- CH3C(C)CH surface species on a Mo5Si3(110) slab with silicon termination: r2SCAN+rVV10//rev-vdW-DF2 (remark: the same calculation in rev-vdW-DF2 missed its lab check) energy of formation from CH4(g) and H2(g) 4.49 eV
- bare TiN(100), surface Ti atom (bonded to 5 N, and to C of the adsorbate; 0.1 Å below the adsorbate-free surface's top heavy atom) beside intact adsorbed GaMe3, coverage 0.86 per nm²: r2SCAN ΔSCF on r2SCAN+rVV10 geometries (remark: its lab check passed, but had no case like this; its calibration, in a metal, may not carry over) binding energy of the Ti 2p3/2 photoemission line (zero at the Fermi level, calibrated using one measured line) 454.81 eV
- one In atom on a substrate-free 1T-PtSe2 single layer with an isolated Se vacancy in the upper atomic plane of Se: RPBE on r2SCAN+rVV10 geometries (remark: the same calculation in r2SCAN+rVV10 missed its lab check; may not be converged) −ΔE_ads at the most stable site, relative to the free atom 1.75 eV, ΔE at the most stable site, relative to an adatom on the defect-free sheet -0.66 eV
- hexagonal tungsten carbide [P-6m2], isolated 1.75 nm thick (11-20) slab, 12 monolayers, 300 K, transport along [1-100]: r²SCAN (remark: not checked against measurements; magnetic here, unlike the bulk, perhaps spuriously; functionals differ widely on its moments) ballistic conductance divided by width (G_b/W) 6.30 G₀/nm, ballistic conductance normalised to cross-sectional area 0.279 ×10¹⁵ S/m², ballistic conductance per area normalized to the bulk value 1.06, σ/σ_bulk (same constant τ) 0.810, relative contribution of the majority spin channel to the total ballistic conductance 56 %
- organosilicate glass (SiCOH) with CH2 as a quarter of its bridges (modelled as Si32C16O48H32), one NH3 molecule, at one cell's bottleneck, centred 0.84 Å from the nearest atom of the undisturbed glass, closest contact H to H 1.97 Å, at the transition state: r2SCAN+rVV10 (remark: the glass is a bond-switching model; what the saddle joins is unconfirmed; a lower path may be missing; the top is approximate, as no saddle converged) rigid-host harmonic frequency ω of guest mode 7 (in descending order of frequency) 470 cm-1, rigid-host harmonic frequency ω of guest mode 8 (in descending order of frequency) 330 cm-1, rigid-host harmonic frequency ω of guest mode 9 (in descending order of frequency) 260 cm-1, rigid-host harmonic frequency ω of guest mode 10 (in descending order of frequency) 200 cm-1, rigid-host harmonic frequency ω of guest mode 11 (in descending order of frequency) 150 cm-1
- gaseous NbH4⁻, triplet, anion of: niobium tetrahydride: B2GP-PLYP-D3(BJ)//ωB97X-D3(BJ) (remark: the singlet is spin-contaminated, so the true gap is probably about twice this) singlet–triplet splitting ΔE_ST (singlet minus triplet, no ZPE) 0.38 eV
- wz-AlN:Zn,Ti with 4.17% Zn and 4.17% Ti as percentages of all cation sites, unstressed, one Al44Zn2Ti2N48 SQS, uniform polarity inversion across the flat-layer hexagonal state: LDA (remark: not checked against measurements) barrier height for polarization switching 172.4 meV per formula unit, energy of the switched state referenced to the as-built state, dopants staying on the same sites 1.8 meV per formula unit, spontaneous polarisation along c, taken as half the switched charge 134.4 μC/cm²
- the gas-phase ligand exchange BCl3 + AlH3 → BHCl2 + AlH2Cl: PBE0-D3(BJ)//ωB97X-D3(BJ) (remark: not checked against measurements) ΔH of reaction at 298 K -87.2 kJ/mol
- 4H-silicon carbide, B in an interstitial position, spin state with total moment 0 μB for defect charge +1 and 1 μB for defect charge 0, metastable form of the defect at charge +1: HISS (remark: one charge is never the lowest (negative U); such values missed their lab check) Franck–Condon relaxation energy in charge state +1 after a vertical transition from charge state 0 0.55 eV, Huang–Rhys factor on the q = +1 potential energy surface, starting from the q = 0 structure 8.6, effective vibrational energy ħΩ of the charge +1 state along the +1/0 configuration coordinate 58 meV, Franck–Condon relaxation energy in charge state 0 after a vertical transition from charge state +1 0.48 eV, Huang–Rhys factor on the q = 0 potential energy surface, starting from the q = +1 structure 7.5, effective vibrational energy ħΩ of the charge 0 state along the +1/0 configuration coordinate 58 meV
- Si(100)-(2×1), with one OH and one H on each dimer, and every OH on the same side of the row, recoil ejection of Si(OH) from the surface, single 8.674 eV recoil event, entire Si(OH) fragment knocked perpendicularly away from the surface, initially held by 3 Si–Si bonds with its Si atom 2.04 Å lower than the highest atom, lateral cell area 1.18 nm², 0 K: r2SCAN molecular dynamics z(8.67 fs) − z(0) for Si(OH) 0.520 angstrom, z(19.17 fs) − z(0) for Si(OH) 1.07 angstrom, z(29.67 fs) − z(0) for Si(OH) 1.52 angstrom, z(43.17 fs) − z(0) for Si(OH) 2.00 angstrom, z(59.67 fs) − z(0) for Si(OH) 2.51 angstrom, z(79.17 fs) − z(0) for Si(OH) 3.02 angstrom
- cubic diamond (carbon), F in an interstitial position: r2SCAN with HSE06 band edges (remark: a lower state may be missing; not converged with the cell's size; the host's gap may be too narrow) charge-state transition level (0/-) referenced to the VBM 5.04 eV, charge-state transition level (0/-) under the CBM 0.26 eV
- gaseous Ru(NMe2)2, name: bis(dimethylamido)ruthenium: PBE0-D3(BJ)//ωB97X-D3(BJ) (remark: not checked against measurements) IP_vert 6.51 eV, ionization energy (adiabatic) 6.29 eV, vertical electron affinity (VEA) 0.49 eV
- gas-phase dissociative electron attachment e⁻ + tfac → CH3C(O)CHCCF3 + O⁻, parent molecule: the neutral radical of the trifluoroacetylacetonato ligand: PBE0-D3(BJ)//ωB97X-D3(BJ) (remark: not checked against measurements) thermochemical reaction threshold ΔE(0 K) 4.07 eV
- Σ11 (332)[1-10] symmetric tilt grain boundary in CsCl-type NiAl: PBEsol (remark: not checked against measurements) interfacial work of separation 3.48 J/m²
- amorphous InGaZnO4, O atom (bonded to 2 In, 1 Ga and 1 Zn; 3.29 Å from the defect) at an O vacancy holding two H (charge 0; as two H on metals; the missing O was bonded to 2 In, 1 Ga and 1 Zn; nearest metals Ga at 2.1 Å, In at 2.2 Å, Zn at 2.3 Å, In at 2.5 Å and Zn at 3.2 Å): r²SCAN (remark: such values missed their lab check; a learned potential made the glass) C_Q(¹⁷O) 4.04 MHz, asymmetry parameter η of the electric field gradient tensor 0.64
- SiO2 (amorphous, dried, strained and exposed Si, free OH: 1.4/nm²), C atom (in C2H5; bonded to 2 H and C, and to Si of the surface) of reacted GaEt3 (split into C4H10Ga (on O) and C2H5 (on Si)), 0.69 nm⁻² coverage: r2SCAN ΔSCF on r2SCAN+rVV10 geometries (remark: its lab check passed, but had no case like this; one small patch, and a learned potential made the glass; the surface is metastable, as it has a lower form; other products may be lower) C 1s core-level binding energy (CLBE, from the surface's pre-adsorption vacuum level, aligned to one measured peak) 290.32 eV